DFT results

Crystal	System	Theory	Remark	Result
bare InAs(110)	surface As atom (bonded to H and 3 In; 0.4 Å below the adsorbate-free surface's top heavy atom) beside the adsorbed product of the step NH3 → NH2* + H* (NH3 dissociates at a bond to H), coverage 0.64 per nm²	PBEsol ΔSCF on r2SCAN+rVV10 geometries	its lab check passed, but had no case like this; the product may have lower forms	core-level As 3d5/2 binding-energy shift (relative to the substrate's own line) 0.51 eV
Sn-O bond breaking by H2O2(aq), without O-O scission, in SnO2 modeled as a Sn(OH)F2-OSn(OH)3 cluster	3 additional explicit H₂O, etchant at 1 mol L⁻¹, path starting with binding of the new group at the metal center	LC-ωPBE-D3(BJ)/SMD//B3LYP-D4	this method missed its lab check; no saddle was found, so a constrained structure stands in for it; includes the metal's uptake of water; the metal may hold too few waters; forms with a further bridge, which can be much lower, were left out	Gibbs energy of the second transition state relative to the separated reactants (Sn-O breaks and H transfer, 25 °C) -71.9 kJ/mol
tellurium-doped R3m InGaZnO4 with a dopant concentration of 1.4×10²¹ cm⁻³ (11.1% of the indium sites)	crystalline, Ga and Zn in distinct layers, ordered neutral dopants, lattice constants fixed at pristine r2SCAN values, dopant site symmetry m, SOC neglected	HSE06 on r2SCAN geometries	not checked against measurements	calculated band gap of the undoped host 2.995 eV
F diffusion from a deeper to a shallower site at Ni/Si-terminated NiSi(111)	b < a < c setting, least strongly bound atom of a 10.4 nm⁻² F adlayer (8/cell), the rest staying adsorbed, lowest-energy site 2.15–4.3 Å deep → lowest-energy site ≤ 2.15 Å deep	RPBE on rescaled rev-vdW-DF2 geometries	not checked against measurements; a host atom moved far off its site; the saddle leads to a state with a displaced host atom; not the effective barrier, as the route passes a lower minimum that would trap the atom	energy of the saddle point relative to the starting site (without zero-point energy) 0.86 eV